With PBEsol, we obtain for CoAl (space group Pm-3m, cubic) (compressive loading in the [110] direction, uniaxial stress state) a true stress in compression at 0.8% strain of 2.51 GPa, a true stress in compression at 2% strain of 6.22 GPa, a true stress in compression at 4% strain of 12.3 GPa, a true stress in compression at 6% strain of 18.1 GPa, a true stress in compression at 8% strain of 23.1 GPa and a true stress in compression at 10% strain of 26.8 GPa.